First-principles data

[HSE06 on r2SCAN geometries] amorphous InGaZnO4, O atom (bonded to 3 In and 1 Zn at 1.87 to 2.60 Å), defect-free, quenched sample 2 (remark: such values missed their lab check; a learned potential made the glass; the sign means little, as η is near 1): ¹⁷O quadrupole coupling C_Q (eQV_zz/h) = 1.38 MHz